crystal & space group & theory & result \\
\hline
cubic RuSi$_2$ & Fm-3m & DFT (PBEsol) & calculated density 5.848 g/cm^3; average nearest-neighbor distance 2.438 Å; lattice parameter along the a axis 5.631 Å; average Si-site bond length (4 nearest neighbors) 2.438 Å \\
hexagonal GeSi$_2$C$_3$ & P6$_3$mc & DFT (PBEsol) & calculated smallest valence-to-conduction band gap at the same k-point 3.128 eV \\